Simulation summary

Within rev-vdW-DF2, CuI/Cu(111) is found to have an adsorption-induced change in zero-point energy of 0.02 eV, a sum of net atomic Bader charges over the adsorbate of -0.14 e, a work function change upon adsorption at one adsorbate per 0.9 nm² of -0.25 eV and a wavenumber of the stiffest harmonic adsorbate mode of 175 cm⁻¹.
SiCl2/Ru(0001) was studied in rev-vdW-DF2, where its adsorption-induced change in zero-point energy equals 0.04 eV, its sum of net atomic Bader charges over the adsorbate equals 0.09 e, its work function change upon adsorption at one adsorbate per 1.02 nm² equals 0.12 eV and its wavenumber of the stiffest harmonic adsorbate mode equals 549 cm⁻¹.
HI/Co(0001) was studied in rev-vdW-DF2, where its adsorption-induced change in zero-point energy equals 0.02 eV, its sum of net atomic Bader charges over the adsorbate equals 0.07 e, its work function change upon adsorption at one adsorbate per 0.85 nm² equals -0.78 eV and its wavenumber of the stiffest harmonic adsorbate mode equals 1762 cm⁻¹.
Within rev-vdW-DF2, CH2CCHCCH surface species on a RuAl(100) slab with aluminum termination is found to have an adsorption-induced change in zero-point energy of 0.04 eV, a sum of net atomic Bader charges over the adsorbate of -3.25 e, a work function change upon adsorption at one adsorbate per 1.07 nm² of 0.17 eV and a wavenumber of the stiffest harmonic adsorbate mode of 2991 cm⁻¹.
Within rev-vdW-DF2, SiH3N(CH3)2 adsorbed on Ru/Si-terminated CsCl-type RuSi(110) is found to have an adsorption-induced change in zero-point energy of 0.01 eV, a sum of net atomic Bader charges over the adsorbate of -0.01 e, a work function change upon adsorption at one adsorbate per 0.97 nm² of -1.21 eV and a wavenumber of the stiffest harmonic adsorbate mode of 3038 cm⁻¹.
SiBr3Cl adsorbed on the silicon-terminated (021) face of the C49 polymorph of TiSi2 (a axis shortest, b axis longest) was studied in rev-vdW-DF2, where its adsorption-induced change in zero-point energy equals 0.02 eV, its sum of net atomic Bader charges over the adsorbate equals -0.03 e, its work function change upon adsorption at one adsorbate per 1.36 nm² equals -0.08 eV and its wavenumber of the stiffest harmonic adsorbate mode equals 562 cm⁻¹.
Al(CH3CH(CH2)CH3)2Cp/CoAl(110) (Al/Co termination) was studied in rev-vdW-DF2, where its adsorption-induced change in zero-point energy equals -0.09 eV, its sum of net atomic Bader charges over the adsorbate equals -0.82 e, its work function change upon adsorption at one adsorbate per 1.6 nm² equals -0.63 eV and its wavenumber of the stiffest harmonic adsorbate mode equals 3060 cm⁻¹.
Ta((CH3)3CN)(N(CH3)2)3 adsorbed on N-terminated ε-TaN(10-11) was studied in rev-vdW-DF2 (remark: some starts fell apart, so it may be short-lived), where its adsorption-induced change in zero-point energy equals 0.14 eV, its sum of net atomic Bader charges over the adsorbate equals -0.34 e, its work function change upon adsorption at one adsorbate per 1.96 nm² equals -0.60 eV and its wavenumber of the stiffest harmonic adsorbate mode equals 3081 cm⁻¹.
Within rev-vdW-DF2, CH2CO adsorbed on Mo(111) is found to have an adsorption-induced change in zero-point energy of 0.05 eV, a sum of net atomic Bader charges over the adsorbate of -1.04 e, a work function change upon adsorption at one adsorbate per 1.2 nm² of 0.12 eV and a wavenumber of the stiffest harmonic adsorbate mode of 3054 cm⁻¹.
Mo(N(CH3)2)4 adsorbed on Mo/N-terminated β-Mo2N(001) was studied in rev-vdW-DF2, where its adsorption-induced change in zero-point energy equals 0.1 eV, its sum of net atomic Bader charges over the adsorbate equals -0.69 e, its work function change upon adsorption at one adsorbate per 1.62 nm² equals -0.78 eV and its wavenumber of the stiffest harmonic adsorbate mode equals 3122 cm⁻¹.
Within rev-vdW-DF2, BH3 adsorbed on Rh(211) is found to have an adsorption-induced change in zero-point energy of 0.01 eV, a sum of net atomic Bader charges over the adsorbate of -0.10 e, a work function change upon adsorption at one adsorbate per 1.07 nm² of -0.02 eV and a wavenumber of the stiffest harmonic adsorbate mode of 1841 cm⁻¹.
Within rev-vdW-DF2, Al(CH3CH(CH3)O)(N(CH3)2)2 adsorbed on Al-terminated Al3Ti(110) is found to have an adsorption-induced change in zero-point energy of 0.06 eV, a sum of net atomic Bader charges over the adsorbate of -1.26 e, a work function change upon adsorption at one adsorbate per 1.87 nm² of -0.85 eV and a wavenumber of the stiffest harmonic adsorbate mode of 3037 cm⁻¹.